DFT results

* CoC4N2H4Cl2 [Cmmm], atomically thin sheet, number of layers: 1: PBEsol+SOC (remark: doubtful: differences from other cells or methods may come from unequal k-meshes, smearings or other settings) maximum absolute local orbital moment 0.131 μ_B
* La2Y3LuO9 [P3m1], neutral missing O atom (VO) (site 8 of 9), 45-atom host supercell: HSE06@PBE computed largest spacing between adjacent energy levels near the Fermi level 3.266 eV, computed electronic gap between occupied and empty levels 1.994 eV
* Mo2Cr3Fe [R-3m], neutral interstitial C atom (C_{i}), relative to the pure elements, supercell of 24 atoms: r²SCAN (remark: doubtful: it includes the strain energy of another functional's geometry) energy of formation 0.95 eV
* Ag4Pt5 [I4/mmm]: LDA (VWN) mean density of states in a window of roughly ±0.4 eV centred on EF 0.958 states/eV per atom
* Ti2PdN [R-3m]: r2SCAN-L (remark: doubtful: it includes the strain energy of another functional's geometry) formation enthalpy -1.19 eV per atom
* RaCuB2O5 [C2], Al replacing Cu (AlCu), 12.5% Al-doped: PBEsol net spin magnetisation per cell 6 μ_B, maximum site-projected spin moment 0.563 μ_B
* Ti5NbC3 [C2/m]: MS0 mean density of states in a window of roughly ±0.4 eV centred on EF 0.559 states/eV per atom
* TiTaCo2Al4 [P4mm]: PBEsol mean density of states in a window of roughly ±0.4 eV centred on EF 0.697 states/eV per atom
* Sc3As2 [Pnma], neutral missing As atom (VAs) (8-fold site), 40-atom host supercell: r²SCAN mean density of states in a window of roughly ±0.4 eV centred on EF 0.771 states/eV per atom
* BaMg2Ag2Ga2 (10-11) [R-3m], slab thickness = 11.6 Å: PET-MAD-S 1.6 (machine-learned potential) surface energy γ 1.03 J/m²
* Zr8C3N2 (110) [C2/m], slab thickness = 11.1 Å: r²SCAN average nearest-neighbour interatomic distance 2.221 Å, vertical distance between the film's topmost and bottommost nuclei 9.673 Å, shortest nearest-neighbor distance 2.119 Å
* IrCo [P-6m2], (11-20) surface, 7.9 Å film: HISS E_vac − EF 4.28 eV
* KCdAs [P4/nmm], (100) surface, 6.8 Å film: optB88-vdW computed electronic band gap 0.31 eV
* Ba2YAuO6 [Fm-3m], N replacing O (NO), 1 out of 24: PBEsol computed electronic gap between occupied and empty levels 0.000 eV
* Mg2PtSn (0001) [P63/mmc], slab thickness = 16.9 Å: r²SCAN E_vac − EF 2.61 eV
* SrPtZn [P-6m2], Hg replacing Zn (HgZn), 1 out of 8: r²SCAN a-axis length 4.386 Å, cell parameter along the c axis 4.315 Å, average distance from the impurity site to the 3 nearest atoms 2.703 Å, volumetric strain based on volume per atom 1.302 %